Simulation summary

HSE06 predicts that barium orthosilicate (Ba2SiO4) (space group P2_1/m) (-2.4% biaxial strain in the (100) plane) has a theoretical smallest direct gap of 6.184 eV, an energy relative to the unstrained cell of 5.833 meV/atom and a mean in-plane stress, positive in tension of -2.112 GPa.
PBEsol gives Cd3Hg2S5 (space group Imm2) (-0.75% biaxial strain in the (001) plane) a theoretical smallest direct gap of 0.255 eV.
HSEsol predicts that C12H4P2Se2 (space group P-1) (at 2 GPa) has a theoretical smallest direct gap of 1.135 eV.
In experiments on unstrained Cu2ZnGeS4 (stannite, I-42m), the band gap is 2.25 eV (300 K, direct). r2SCAN gives stannite copper zinc germanium sulfide (space group I-42m) (+3% uniaxial strain along [001]) a theoretical smallest direct gap of 0.771 eV.